Calculated properties

heavily doped InGaZnO4 (R3m) in which 3.1×10²¹ tungsten atoms per cm³ replace 25% of the indium atoms, non-SOC calculation, crystal with distinct Ga and Zn layers, ordered array of charge-neutral dopants, undoped lattice constants from r2SCAN
functional: HSE06 on r2SCAN geometries
remark: this method missed its lab check; dopant states pin the Fermi level, so the carrier count is an estimate
band-filling shift of the absorption edge for as many electrons in the rigid bands of the dopant-free host: 0.224 eV
electron optical mass (pristine host, rigid-band model, same carrier concentration): 0.274 mₑ
unscreened ħω_p (undoped host, rigid bands, same electron concentration): 0.555 eV

InAs:Si (F-43m, [Si] = 1.1×10²¹ cm⁻³, 6.25% of the In sublattice), periodic impurity array (q = 0), undoped r2SCAN+rVV10 latt. params., w/o SOC
functional: HSE06 on r2SCAN geometries
remark: this method missed its lab check; the sampled k-points may miss some valleys
optical band gap widening (undoped host, same electron concentration, jellium background): 1.578 eV
electron optical effective mass (undoped host, same electron concentration, jellium background): 0.248 mₑ
Drude plasma frequency of the pristine host with the same electron concentration and a uniform compensating background: 2.49 eV

Ge:Bi (Fd-3m, 3.12 at.% substitutional, N_Bi = 1.4×10²¹ cm⁻³), periodically doped with neutral impurities, r2SCAN cell parameters from before doping, excluding SOC, CB edge read at the L point
functional: LAK on r2SCAN geometries
remark: the same calculation in HSE06 missed its lab check; the sampled k-points may miss some valleys
optical band gap widening (undoped host, same electron concentration, jellium background): 0.470 eV
electron optical effective mass (undoped host, same electron concentration, jellium background): 0.214 mₑ
Drude plasma frequency of the pristine host with the same electron concentration and a uniform compensating background: 2.97 eV

β-Ga2O3 (C2/m) containing Si_Ga defects at 6.3×10²⁰ cm⁻³ (1.67% of all Ga sites), periodic supercell, dopant charge state q = 0, site next to 4 O, undoped r2SCAN cell parameters, SOC not included
functional: r2SCAN
remark: the same calculation in HSE06 missed its lab check
band-filling shift of the absorption edge for as many electrons in the rigid bands of the dopant-free host: 0.845 eV
electron optical mass (pristine host, rigid-band model, same carrier concentration): 0.390 mₑ
unscreened ħω_p (undoped host, rigid bands, same electron concentration): 1.50 eV

heavily hafnium-doped ZnO (P63mc, 2.78% of the zinc replaced, 1.2×10²¹ dopant atoms/cm³), periodic neutral impurities, r2SCAN lattice of the undoped host, spin-orbit coupling neglected
functional: r2SCAN
remark: the same calculation in HSE06 missed its lab check
band-filling shift of the absorption edge for as many electrons in the rigid bands of the dopant-free host: 1.891 eV
electron optical mass (pristine host, rigid-band model, same carrier concentration): 0.566 mₑ
unscreened ħω_p (undoped host, rigid bands, same electron concentration): 2.39 eV

β-Ga2O3 (C2/m) with 8.33% Si occupancy of the Ga sublattice (N_Si = 3.2×10²¹ cm⁻³), periodic supercell, dopant charge state q = 0, site next to 4 O, undoped r2SCAN cell parameters, SOC not included
functional: r2SCAN
remark: the same calculation in HSE06 missed its lab check
band-filling shift of the absorption edge for as many electrons in the rigid bands of the dopant-free host: 1.910 eV
electron optical mass (pristine host, rigid-band model, same carrier concentration): 0.593 mₑ
unscreened ħω_p (undoped host, rigid bands, same electron concentration): 2.72 eV

In2O3 (Ia-3) with Zr on 3.12% of the In sites (9.5×10²⁰ cm⁻³), periodic array of neutral dopants, site beside 6 O, at the undoped r2SCAN lattice, site symmetry 2, no spin-orbit coupling
functional: TASK on r2SCAN geometries
remark: the same calculation in HSE06 missed its lab check; another form is close in energy, and other methods may prefer it
band-filling shift of the absorption edge for as many electrons in the rigid bands of the dopant-free host: 1.128 eV
electron optical mass (pristine host, rigid-band model, same carrier concentration): 0.397 mₑ
unscreened ħω_p (undoped host, rigid bands, same electron concentration): 1.82 eV

InAs:S (F-43m, [S] = 1.1×10²¹ cm⁻³, 6.25% of the As sublattice), periodic impurity array (q = 0), undoped r2SCAN+rVV10 latt. params., w/o SOC
functional: LAK on r2SCAN geometries
remark: the same calculation in HSE06 missed its lab check; the sampled k-points may miss some valleys
optical band gap widening (undoped host, same electron concentration, jellium background): 1.411 eV
electron optical effective mass (undoped host, same electron concentration, jellium background): 0.270 mₑ
Drude plasma frequency of the pristine host with the same electron concentration and a uniform compensating background: 2.38 eV

bismuth-doped germanium (Fd-3m) with a substitutional dopant concentration of 2.0×10²⁰ cm⁻³ (0.463 at.%), periodically doped with neutral impurities, r2SCAN cell parameters from before doping, excluding SOC, CB edge read at the L point
functional: LAK on r2SCAN geometries
remark: the same calculation in HSE06 missed its lab check; the sampled k-points may miss some valleys
optical band gap widening (undoped host, same electron concentration, jellium background): 0.168 eV
electron optical effective mass (undoped host, same electron concentration, jellium background): 0.151 mₑ
Drude plasma frequency of the pristine host with the same electron concentration and a uniform compensating background: 1.36 eV

Sn-substituted In2O3 (Ia-3, 3.12% of In atoms replaced, dopant density 9.5×10²⁰ cm⁻³), dopants: neutral and periodic, site neighbors: 6 O, lattice: undoped r2SCAN, site symmetry: -3, SOC: off
functional: TASK on r2SCAN geometries
remark: the same calculation in HSE06 missed its lab check; another form is close in energy, and other methods may prefer it
band-filling shift of the absorption edge for as many electrons in the rigid bands of the dopant-free host: 1.128 eV
electron optical mass (pristine host, rigid-band model, same carrier concentration): 0.397 mₑ
unscreened ħω_p (undoped host, rigid bands, same electron concentration): 1.82 eV

InP (F-43m) with S on 3.7% of the P sites (7.3×10²⁰ cm⁻³), periodic array of neutral dopants, at the undoped r2SCAN+rVV10 lattice, no spin-orbit coupling
functional: TASK on r2SCAN geometries
remark: the same calculation in HSE06 missed its lab check
band-filling shift of the absorption edge for as many electrons in the rigid bands of the dopant-free host: 0.842 eV
electron optical mass (pristine host, rigid-band model, same carrier concentration): 0.289 mₑ
unscreened ħω_p (undoped host, rigid bands, same electron concentration): 1.86 eV

As-doped SnO2 (P42/mnm, 4.17% of Sn sites substituted, 1.1×10²¹ cm⁻³), periodic neutral impurities, r2SCAN lattice of the undoped host, spin-orbit coupling neglected
functional: HSE06 on r2SCAN geometries
remark: this method missed its lab check
band-filling shift of the absorption edge for as many electrons in the rigid bands of the dopant-free host: 1.510 eV
electron optical mass (pristine host, rigid-band model, same carrier concentration): 0.386 mₑ
unscreened ħω_p (undoped host, rigid bands, same electron concentration): 2.03 eV